{"compound": "reaction MoCp2Cl2* + O* → Mo(cyclo[CCHCHCHCH])CpCl2* + OH* on Mo(110)", "method": "harmonic transition-state theory on optB88-vdW//rev-vdW-DF2", "remark": "the same calculation in rev-vdW-DF2 missed its lab check on barriers; the path may rise further; the barrier may be far too high, as the path may not begin at the reactant's lowest pose; only an estimate, as no saddle converged; further bonds break past the saddle", "log10(kf/s⁻¹) at 200 °C, per site at unit coverages": 4.3, "log10(kf/s⁻¹) at 300 °C, per site at unit coverages": 5.7, "log10(kf/s⁻¹) at 400 °C, per site at unit coverages": 6.7, "300 °C reverse rate constant per site at unit coverages, log10(k/s⁻¹)": -16.6}
{"compound": "the reaction CH3NH* → CH3N* + H* on Si-terminated NiSi2(111)", "method": "harmonic transition-state theory on RPBE//rev-vdW-DF2", "log10 of the rate constant of the forward reaction in s⁻¹ at 200 °C": -5.5, "log10 of the rate constant of the forward reaction in s⁻¹ at 300 °C": -2.4, "log10 of the rate constant of the forward reaction in s⁻¹ at 400 °C": -0.2, "300 °C reverse rate constant per site at unit coverages, log10(k/s⁻¹)": 7.3}
{"compound": "the reaction Zn(C2H5)F* → Zn(C2H5)* + F* on Ru(0001)", "method": "harmonic transition-state theory on RPBE//rev-vdW-DF2", "log10 of the rate constant of the forward reaction in s⁻¹ at 200 °C": 13.0, "log10 of the rate constant of the forward reaction in s⁻¹ at 300 °C": 13.1, "log10 of the rate constant of the forward reaction in s⁻¹ at 400 °C": 13.1, "300 °C reverse rate constant per site at unit coverages, log10(k/s⁻¹)": 11.0, "log10 of the reaction probability per incident gas molecule at 300 °C": 0.0}
{"compound": "CH₃CH₂CH₂* decomposition to CH₃CH₂CH* + H* over Mo/N-terminated β-Mo₂N(001)", "method": "harmonic transition-state theory on RPBE//rev-vdW-DF2", "log10 of the rate constant of the forward reaction in s⁻¹ at 200 °C": 5.4, "log10 of the rate constant of the forward reaction in s⁻¹ at 300 °C": 6.7, "log10 of the rate constant of the forward reaction in s⁻¹ at 400 °C": 7.6, "300 °C reverse rate constant per site at unit coverages, log10(k/s⁻¹)": 6.5}
{"compound": "reaction AlH(N(CH3)3)* → Al(N(CH3)3)* + H* on Al-terminated γ-TiAl(110)", "method": "harmonic transition-state theory on optB88-vdW//rev-vdW-DF2", "remark": "the same calculation in rev-vdW-DF2 missed its lab check on barriers", "log10 of the rate constant of the forward reaction in s⁻¹ at 200 °C": 11.2, "log10 of the rate constant of the forward reaction in s⁻¹ at 300 °C": 11.6, "log10 of the rate constant of the forward reaction in s⁻¹ at 400 °C": 11.9, "300 °C reverse rate constant per site at unit coverages, log10(k/s⁻¹)": 8.6}
{"compound": "hydrogenation of hfac* by NH₃* to hfacH* and NH₂* on Cu(111)", "system": "Hhfac: hexafluoroacetylacetone (enol), hfac: hexafluoroacetylacetonate", "method": "harmonic transition-state theory on RPBE//rev-vdW-DF2", "remark": "a lower minimum lies just before the saddle", "log10(kf/s⁻¹) at 200 °C, per site at unit coverages": 5.1, "log10(kf/s⁻¹) at 300 °C, per site at unit coverages": 6.3, "log10(kf/s⁻¹) at 400 °C, per site at unit coverages": 7.0}
{"compound": "surface reaction SiBr₂CH₃* → CH₃* + SiBr₂* on the Si termination of TiSi(210) indexed with b < c < a", "method": "harmonic transition-state theory on RPBE//rev-vdW-DF2", "log10 of the rate constant of the forward reaction in s⁻¹ at 200 °C": -1.3, "log10 of the rate constant of the forward reaction in s⁻¹ at 300 °C": 1.1, "log10 of the rate constant of the forward reaction in s⁻¹ at 400 °C": 2.9, "300 °C reverse rate constant per site at unit coverages, log10(k/s⁻¹)": 8.9}
{"compound": "surface reaction cyclo[CCHCHCHCH]* → cyclo[CCCHCHCH]* + H* on a θ-CuAl₂(001) surface terminated by Al", "method": "harmonic transition-state theory on RPBE//rev-vdW-DF2", "remark": "the surface itself rearranges", "log10 of the rate constant of the forward reaction in s⁻¹ at 200 °C": 1.5, "log10 of the rate constant of the forward reaction in s⁻¹ at 300 °C": 3.6, "log10 of the rate constant of the forward reaction in s⁻¹ at 400 °C": 5.0, "300 °C reverse rate constant per site at unit coverages, log10(k/s⁻¹)": 5.7}
{"compound": "the reaction cyclo[C(CHCH3)CHCHCHCH]* + O* → cyclo[C(CHCH2)CHCHCHCH]* + OH* on Rh(111)", "method": "harmonic transition-state theory on rev-vdW-DF2", "remark": "this method missed its lab check on barriers", "log10(kf/s⁻¹) at 200 °C, per site at unit coverages": 0.0, "log10(kf/s⁻¹) at 300 °C, per site at unit coverages": 2.2, "log10(kf/s⁻¹) at 400 °C, per site at unit coverages": 3.8, "300 °C reverse rate constant per site at unit coverages, log10(k/s⁻¹)": 3.3}
{"compound": "CH₃OH(ads) → CH₂OH(ads) + H(ads) on the Co(0001) surface", "method": "harmonic transition-state theory on RPBE//rev-vdW-DF2", "log10 of the rate constant of the forward reaction in s⁻¹ at 200 °C": 1.5, "log10 of the rate constant of the forward reaction in s⁻¹ at 300 °C": 3.3, "log10 of the rate constant of the forward reaction in s⁻¹ at 400 °C": 4.6, "300 °C reverse rate constant per site at unit coverages, log10(k/s⁻¹)": 6.7, "log10 of the reaction probability per incident gas molecule at 300 °C": -13.1}
{"compound": "step in which adsorbed CH₃CH and adsorbed O react to give adsorbed CH₂CH and adsorbed OH on Ni(111)", "method": "harmonic transition-state theory on r2SCAN+rVV10//rev-vdW-DF2", "remark": "the same calculation in rev-vdW-DF2 missed its lab check on barriers", "log10(kf/s⁻¹) at 200 °C, per site at unit coverages": 2.0, "log10(kf/s⁻¹) at 300 °C, per site at unit coverages": 3.9, "log10(kf/s⁻¹) at 400 °C, per site at unit coverages": 5.2, "300 °C reverse rate constant per site at unit coverages, log10(k/s⁻¹)": 3.0}
{"compound": "surface reaction Ti(HCl)NCl_ads → TiNCl_ads + HCl_ads at the N/Ti-terminated (100) surface of TiN", "method": "harmonic transition-state theory on RPBE//rev-vdW-DF2", "remark": "freeing the products takes more than this barrier; a reactant or product has no intact minimum", "log10 of the rate constant of the forward reaction in s⁻¹ at 200 °C": 10.8, "log10 of the rate constant of the forward reaction in s⁻¹ at 300 °C": 11.1, "log10 of the rate constant of the forward reaction in s⁻¹ at 400 °C": 11.3}